Compound  Symmetry  System  Method  Result
calcium iridium gallium silicide (Ca<sub>2</sub>Ir<sub>2</sub>GaSi)  P4mm, tetragonal  Mg<sub>Ca</sub> center (8-fold site), sublattice concentration 1/8  rev-vdW-DF2  N(E) within ~0.4 eV of E<sub>F</sub> 0.364 states/eV per atom
Pd2Se3  R-3c  (0001) surface, 8.2 Å film  r2SCAN meta-GGA  mean nearest-neighbor separation 2.533 angstrom; film thickness measured between the outermost atomic centers 5.564 angstrom; minimum atomic pair distance r<sub>min</sub> 2.508 angstrom